RhIr2Pt6 (space group Fmmm); DFT (r2SCAN); magnetisation 0.32 T; spin polarisation at Fermi level 15 %